Computed values

r²SCAN+rVV10 predicts that the Al adatom defect in free-standing monolayer SnO has a favored charge state with the Fermi energy at the gap centre of 0.00 e.
HSE06 gives an adatom of N on free-standing monolayer 1T-ZrS2 (remark: a further charge may be stable) a favored charge state with the Fermi energy at the gap centre of 0.00 e, a most positive stable charge state of 1 e and a most negative stable charge state of -1 e.
r²SCAN+rVV10 predicts that an adatom of H on free-standing monolayer WSe2 (2H) under 2% biaxial compression has a favored charge state with the Fermi energy at the gap centre of 0.00 e.
r²SCAN+rVV10 gives Si substituting for Ga in free-standing monolayer GaTe a favored charge state with the Fermi energy at the gap centre of 1 e.
r²SCAN+rVV10 gives free-standing 2H-MoSe₂ ML with Cr at one Mo site and an H atom adsorbed beside it a favored charge state with the Fermi energy at the gap centre of 0.00 e.